Simulation summary

Formula & Space group & Case & Functional & Remark & Result & lab value \\
\hline
VWMo2Si8 & P4/mmm & - & MS0 & - & D(E) averaged from about 0.4 eV below to about 0.4 eV above E_F 0.224 states/eV per atom & - \\
Au3Rb2CsSb2 & R-3m & - & MS0 & - & E_form -0.54 eV atom⁻¹ & - \\
HgMgO2 & R-3m & under an applied pressure of 12 GPa & GGA-PBEsol & - & average volume per atom 12.0 Å3/atom & - \\
rock-salt sodium chloride & - & ε_biax = +1.6% in the (110) plane & QSGW & - & calculated smallest valence-to-conduction band gap at the same k-point 9.259 eV & unstrained NaCl (Fm-3m): band gap = 8.6 eV (298 K) \\
Ba2AsPS6 & R3 & - & DD-PBE0 & - & calculated E_g 2.79 eV & - \\
Na2PdH4 & I4/mmm & - & r²SCAN & - & average volume per atom 12.8 Å3/atom & - \\
InBNP & R3m & at 5 GPa & PET-OMAD-S (machine-learned potential) & without LO-TO splitting & maximum zone-center phonon frequency (no LO-TO splitting) 951 cm^-1 & - \\
Ga3AlInCuO8 & R3m & - & HSE & doubtful: it includes the strain energy of another functional's geometry & E_form -1.93 eV atom⁻¹ & - \\
Ca3SrS4 & P4/mmm & [110] axis strained uniaxially by -0.75% & vdW-DF2 & - & lowest zone-centre optic mode frequency (negative when imaginary) 72.69 cm^-1 & - \\
TlNbO3 (thallium niobate) & P4mm & - & MACE-MPA-0 (machine-learned potential) & doubtful: it relaxed to a cell whose proportions differ from the given one's by over 8% & average volume per atom 16.4 Å3/atom & - \\
Y2Cu2GeSn & P-6m2 & - & r²SCAN & - & bulk modulus 87 GPa & - \\
BaSr2CaS4 & Cmmm & - & MS0 & doubtful & conduction-band effective mass 0.45 m0 & - \\
AuAg2Li3F6 & C2/m & - & GGA-PBEsol & doubtful & hole effective mass m_h* harmonically averaged over directions 0.853 m0 & - \\
B2NP & Pmn2_1 & - & GGA-PBEsol & - & Hill-averaged shear modulus G_H 204.7 GPa; Young's modulus (Voigt–Reuss–Hill average) 472.7 GPa; Poisson's ratio (Hill) 0.154; empirically predicted hardness H_V 30.91 GPa; longitudinal acoustic velocity (polycrystalline average) 12.45 km s⁻¹ & - \\
MgRuGa & Pmmm & +2.4% biaxial strain in the (100) plane & GGA-PBEsol & - & lowest zone-centre optic mode frequency (negative when imaginary) 137.2 cm^-1 & - \\
GaS (gallium(II) sulfide) & Pnnm & [100] axis strained uniaxially by +2% & AM05 & - & calculated smallest valence-to-conduction band gap at the same k-point 1.914 eV & unstrained GaS (phase not stated): smallest direct gap = 3.05 eV (single crystal, 77 K) \\